Calculated properties

With MEAM (force field), we obtain for the MnCo₃(111) surface (Pm-3m, no. 221) (5.9 Å thick) a surface formation energy of 1.76 J m⁻².